Calculated properties

MnMgKCl6 (space group C2/c) by r2SCAN+U+rVV10 -> V/N 26.3 Å^3/atom
Fe2LaCaGe4 (space group P1) by r2SCAN -> V/N 19.8 Å^3/atom
MnSrNa2I6 (space group R3) by r2SCAN+U+rVV10 -> V/N 37.5 Å^3/atom
Pt5NiSc4 (space group C2/m) by r2SCAN -> V/N 17.3 Å^3/atom
AlInPt2Nb2 (space group Pm) by r2SCAN -> V/N 19.3 Å^3/atom
CoGa4Al (space group I4/mcm) by r2SCAN -> V/N 15.3 Å^3/atom
Hg2CuCaF8 (space group P-1) by r2SCAN+U -> V/N 13.6 Å^3/atom
CrRuO4 (space group Cmmm) by r2SCAN+U -> V/N 10.1 Å^3/atom
SnRh7 (space group Fm-3m) by r2SCAN -> V/N 14.4 Å^3/atom
Pd2CaP (space group Pnma) by r2SCAN -> V/N 17.3 Å^3/atom
Cu3Ge (space group I4/mmm) by r2SCAN -> V/N 12.4 Å^3/atom
La2SrGeN (space group P4/mmm) by r2SCAN+rVV10 -> V/N 25.5 Å^3/atom
BaPtAu3 (space group P63/mmc) by r2SCAN -> V/N 23.2 Å^3/atom
CaZnAl3 (space group I-4m2) by r2SCAN -> V/N 20.2 Å^3/atom
Ir5Ru2Fe2 (space group C2/m) by r2SCAN -> V/N 13.6 Å^3/atom
Cs3Ag2PuCl8 (space group C2/m) by r2SCAN+rVV10 -> V/N 33.6 Å^3/atom